Simulation summary

(100) TiTaCo₂Si₂ surface (space group Pmn2₁), 7.3 Å thick film / GGA-PBE / density of states N(E) averaged over approximately E_F ± 0.2 eV 1.083 states/eV per atom
(100) eta-Ta₂N₃ surface (space group Pnma), 8.2 Å thick film / GGA-PBEsol / density of states N(E) averaged over approximately E_F ± 0.2 eV 0.273 states/eV per atom